Calculated properties

We ran PET-OMAD-S (machine-learned potential) on MoAg [Pmma] (remark: without LO-TO splitting) and found that its maximum zone-center phonon frequency (no LO-TO splitting) is 221 cm-1.
We ran rVV10 on hexagonal close-packed aluminum (+0.5% biaxial strain in the (0001) plane) (remark: without LO-TO splitting) and found that its maximum zone-center phonon frequency (no LO-TO splitting) is 310 cm-1.